DFT results

[rev-vdW-DF2] IrO on O-precovered Ir(111) (7.8 O/nm²), slab cell with a surface area of 1.03 nm²: shortest bond from adsorbate Ir to surface Ir = 2.49 Å, Ir–O bond length in the adsorbate = 1.70 Å
[HSE06//r2SCAN+rVV10] rearranged form of fluorinated wurtzite ZnO(10-10), with F, after adsorbing 3.0 HF per nm², removal of one surface atom as H2O(g), 1.34 nm² cell (remark: not checked against measurements; a rebuilt layer, which a real surface needn't reach; an upper bound): ΔE_removal at the most favorable site found, with any ligands drawn from the surface = 1.88 eV